We ran rVV10 on W<sub>i</sub><sup>×</sup> in W<sub>2</sub>SSe<sub>3</sub> [#44] (24-atom host supercell) and found that its computed gap between filled and empty levels is 0.000 eV.